compound & space group & functional & result \\
\hline
cubic Ba$_{3}$Pd$_{4}$Au$_{4}$ & I$\bar{4}$3m & r²SCAN & states at Fermi level with spin-orbit coupling 0.16 per eV per atom \\
monoclinic Ba$_{5}$IrAg & C2/c & r²SCAN & states at Fermi level with spin-orbit coupling 0.62 per eV per atom \\
orthorhombic Y$_{2}$CoSn$_{4}$ & Amm2 & r²SCAN & states at Fermi level with spin-orbit coupling 0.54 per eV per atom \\
cubic MgPtAgIn & F$\bar{4}$3m & r²SCAN & states at Fermi level with spin-orbit coupling 0.28 per eV per atom \\
HfCoC & P-62m & r²SCAN & states at Fermi level with spin-orbit coupling 0.21 per eV per atom; cohesive energy with spin-orbit coupling 6.44 eV/atom \\
HfNi4Si2 & P42/mnm & r²SCAN & states at Fermi level with spin-orbit coupling 0.63 per eV per atom; cohesive energy with spin-orbit coupling 5.44 eV/atom \\
tetragonal ScAgSn$_{2}$ & P4/mmm & r²SCAN & states at Fermi level with spin-orbit coupling 0.44 per eV per atom \\
trigonal Hf$_{10}$Ga$_{6}$C & P$\bar{3}$1m & r²SCAN & states at Fermi level with spin-orbit coupling 0.63 per eV per atom \\